Computed values

aqueous species Ag(C2H3O2)2⁻, linear, singlet, ligand bound by 2 carboxyl O; ligand, in any protonation state: acetate / ωB97M-V/SMD//B3LYP-D4 with no outer waters / intrinsic atomic orbital charge on Ag 0.66 e / mean intrinsic atomic orbital charge per acetate ligand -0.83 e